Calculated properties

At the HSE06 on r2SCAN geometries level, an O atom (bonded to 1 In and 2 Ga; 2.37 Å from the defect) at an O vacancy holding two H (charge +2; as one H on metal and a hydroxyl; the missing O was bonded to 2 In and 1 Ga; nearest metals Ga at 1.8 Å, In at 2.1 Å, In at 3.0 Å, Ga at 3.7 Å and Ga at 3.7 Å) in amorphous InGaZnO4 (remark: such values missed their lab check; a learned potential made the glass) shows a C_Q(¹⁷O) of 5.86 MHz.